Simulation summary

| compound | symmetry | system | theory | remark | result |
|---|---|---|---|---|---|
| monoclinic GaAlAsP | Cm, no. 8 | [100] axis strained uniaxially by +3% | r²SCAN | - | longest Ga–X distance (X = first-shell neighbor) 2.464 Å; mean transverse strain ε_trans -0.663 % |
| monoclinic In₂AlGaN₄ | Cm, no. 8 | (100) plane strained biaxially by -1% | GGA-PBEsol | - | longest Ga–X distance (X = first-shell neighbor) 2.010 Å; out-of-plane strain normal to (100) 0.665 % |
| monoclinic Ga₃AlO₆ | Cm, no. 8 | (001) plane strained biaxially by -1.5% | GGA-PBEsol | - | longest Ga–X distance (X = first-shell neighbor) 2.044 Å; out-of-plane strain normal to (001) 1.008 % |
| monoclinic GaAlP₂ | Cm, no. 8 | (010) plane strained biaxially by +1% | GGA-PBE | - | longest Ga–X distance (X = first-shell neighbor) 2.413 Å; out-of-plane strain normal to (010) -0.545 % |
| tetragonal Ba₂GaTaO₆ | P4/mmm, no. 123 | - | GGA-PBEsol | doubtful | longest Ga–X distance (X = first-shell neighbor) 2.116 Å |
| orthorhombic GaAlN₂ | Pmc2₁, no. 26 | [010] axis strained uniaxially by -1% | GGA-PBEsol | - | longest Ga–X distance (X = first-shell neighbor) 1.959 Å; mean transverse strain ε_trans 0.250 % |
| orthorhombic Zn₃Ga | Immm, no. 71 | (001) plane strained biaxially by +2% | GGA-PBE | - | longest Ga–X distance (X = first-shell neighbor) 2.893 Å; out-of-plane strain normal to (001) -2.661 % |
| orthorhombic GaAl₂As₃ | Cmcm, no. 63 | external pressure of 2 GPa | GGA-PBE | - | longest Ga–X distance (X = first-shell neighbor) 2.477 Å; change in cell volume -3.119 % |
| GaB3N2As2 | Pmm2 | at 4 GPa | rev-vdW-DF2 | - | longest Ga–X distance (X = first-shell neighbor) 1.807 Å; change in cell volume -7.905 % |
| Ga2AlPAs2 | Cm | -1% biaxial strain in the (001) plane | GGA-PBEsol | - | longest Ga–X distance (X = first-shell neighbor) 2.445 Å; out-of-plane strain normal to (001) 0.770 % |
| orthorhombic GaTa | Cmmm, no. 65 | [010] axis strained uniaxially by +3% | GGA-PBE | - | longest Ga–X distance (X = first-shell neighbor) 3.114 Å; mean transverse strain ε_trans -0.795 % |
| monoclinic GaAl₃N₄ | Pm, no. 6 | (001) plane strained biaxially by +0.75% | GGA-PBEsol | - | longest Ga–X distance (X = first-shell neighbor) 1.967 Å; out-of-plane strain normal to (001) -0.472 % |
| monoclinic Ga₅Al₃N₈ | Cm, no. 8 | [001] axis strained uniaxially by +2% | GGA-PBEsol | - | longest Ga–X distance (X = first-shell neighbor) 1.973 Å; mean transverse strain ε_trans -0.546 % |
| Ga3Al3N5As | Cm | -1% biaxial strain in the (001) plane | GGA-PBE | - | longest Ga–X distance (X = first-shell neighbor) 2.043 Å; out-of-plane strain normal to (001) 0.796 % |
| Ga5AlP3As3 | Cm | +1% uniaxial strain along [100] | GGA-PBEsol | - | longest Ga–X distance (X = first-shell neighbor) 2.454 Å; mean transverse strain ε_trans -0.296 % |
| monoclinic YGa₂N₃ | Cm, no. 8 | external pressure of 5 GPa | GGA-PBEsol | - | longest Ga–X distance (X = first-shell neighbor) 2.056 Å; change in cell volume -3.347 % |